First-principles data

Cd3Sn3BiAs2Sb3 [Cm] | HISS | energy of mixing from CdSnAsSb and CdSnBiSb in the R3m structure -2.803 meV/atom